## intermetallic BaSc2Pt2 (No. 139)
DFT (r2SCAN) results
interband imaginary permittivity ε″ at 0.5 eV: 46
interband imaginary permittivity ε″ at 0.75 eV: 36
interband imaginary permittivity ε″ at 1 eV: 24
interband imaginary permittivity ε″ at 1.25 eV: 21
interband imaginary permittivity ε″ at 1.5 eV: 27
interband imaginary permittivity ε″ at 2 eV: 11

## zirconium niobium silicide Zr2NbSi2 (No. 127)
DFT (r2SCAN) results
interband imaginary permittivity ε″ at 0.5 eV: 44
interband imaginary permittivity ε″ at 0.75 eV: 38
interband imaginary permittivity ε″ at 1 eV: 34
interband imaginary permittivity ε″ at 1.25 eV: 28
interband imaginary permittivity ε″ at 1.5 eV: 24
interband imaginary permittivity ε″ at 2 eV: 17

## nickel silver antimonide NiAgSb2 (No. 164)
DFT (r2SCAN) results
plasma frequency ωp: 5.47 eV
rms Fermi velocity ⟨v_F²⟩^(1/2): 8.44 ×10⁵ m/s
bulk resistivity × electron mean free path: 14.4 ×10⁻¹⁶ Ω m²
min. plasma freq.: 4.13 eV
maximum Drude plasma frequency: 6.03 eV
ρλ along the most favorable axis: 12.1 ×10⁻¹⁶ Ω m²

## intermetallic YCu2Al2 (No. 139)
DFT (r2SCAN) results
first-neighbor distance r(Cu–Cu): 2.39 Å
Cu–Al nearest-neighbor distance: 2.47 Å
Y–Cu nearest-neighbor distance: 3.09 Å

## V3O5F (No. 31)
r²SCAN+U results
spin splitting between the valence band edges: 1.65 eV
CBM offset between the two spin channels: 1.26 eV

## intermetallic Y3Pd3Zn (No. 63)
DFT (r2SCAN) results
ρλ figure of merit along the worst transport axis: 41.4 ×10⁻¹⁶ Ω m²

## K2Na4Fe2O5 (P42/mnm)
r²SCAN+U results
electron effective mass m*: 0.67 m_e

## CsFe(SeO4)2 (No. 164)
r²SCAN+U results
effective mass of holes in the a–b plane: 6.0 m_e
hole effective mass along c: 9.3 m_e

## tantalum carbide Ta6C5 (No. 12)
DFT (r2SCAN) results
bare Drude plasma energy: 3.90 eV
minimum unscreened ħω_p over polarizations: 3.45 eV
lowest plasmon energy: 23.59 eV
localized surface plasmon resonance quality factor −ε1/ε2 at 633 nm: 0.07
solar absorptance at zero transmittance: 39 %
VLT (10 nm film): 18 %

## intermetallic MgPt7 (No. 225)
DFT (r2SCAN) results
average Bader charge of Mg: 1.67 e
average Bader charge of Pt: -0.24 e

## Ba3Ta6Si4O26 (No. 189)
r²SCAN + SOC results
r2SCAN+SOC band gap: 3.60 eV

## sodium thallium manganese chloride NaTl3MnCl6 (No. 167)
r²SCAN+U+rVV10 results
Cl 3p-band center vs. VBM (occupied states): -2.13 eV

## vanadium cobalt phosphide VCoP (No. 11)
DFT (r2SCAN) results
average Bader volume of V: 9.3 Å3
average Bader volume of Co: 10.4 Å3
average Bader volume of P: 14.4 Å3

## Ti5In2 (C2/m)
DFT (r2SCAN) results
remark: metallic, and in good metals electrons carry most of the heat
B/G: 2.23
longitudinal sound velocity: 5.21 km/s
sound velocity vT (shear mode): 2.76 km/s
average speed of sound: 3.08 km/s
Debye temperature θD: 347 K
κph,min: 0.85 W/m-K

## InV2O6 (C2)
r²SCAN+U shifted to the HSE06 gap results
computed offset of the absorption onset above the band gap: 0.02 eV
direct-transition absorption onset at α = 10 × 10⁴ cm⁻¹: 2.24 eV
α_dir(589 nm): 4.6 per μm
ideal solar cell efficiency for a 0.5 μm thick absorber with direct absorption only: 22.1 %

## Au2(Se2O5)(SeO3)2 (No. 15)
hybrid DFT (HSE06) results
computed lowest direct bandgap: 3.26 eV
computed band gap with SOC: 3.07 eV
computed minimum direct band gap with spin-orbit coupling: 3.34 eV

## Zr2Fe21B6 (Fm-3m)
DFT (r2SCAN) results
formation energy: -0.2 eV/atom

## La6RhGe2S14 (P1)
DFT (r2SCAN) results
Rh magnetic moment: 0.65 μ_B

## CoP3O9 (No. 56)
r²SCAN+U results
formation energy: -2.2 eV/atom

## antifluorite Ca2Si
DFT (r2SCAN) results
electron density-of-states effective mass: 0.96 m_e
conduction-band effective DOS at 300 K: 2.4e+19 cm⁻³
ΔE to next CB: 1.34 eV
mh: 2.1 m_e
density of states effective mass of holes: 20 m_e
VB effective density of states at 300 K: 2.2e+21 cm⁻³

## Gd2Te4SO14 (P-1)
DFT (r2SCAN) results
hole mass 6° off the a-axis: 3.0 m_e
effective hole mass along a direction 11 degrees from the crystallographic b axis: 11 m_e
hole effective mass at 11° from the c* axis: 16 m_e

## La4N2Te2S (C2/m)
r²SCAN+rVV10 results
average Bader charge of La: 1.81 e
average Bader charge of N: -1.67 e
average Bader charge of Te: -1.28 e
average Bader charge of S: -1.35 e

## intermetallic Sc2MgZrRh4 (No. 166)
DFT (r2SCAN) results
reflection dip wavelength λ_dip: 460 nm
reflectivity at the dip: 36 %

## thallium protactinium plutonium selenide Tl3PaPu3Se8 (No. 166)
r²SCAN+rVV10 shifted to the HSE06 gap results
ordinary refractive index at 589 nm: 2.79
c-axis refractive index at 589 nm: 2.50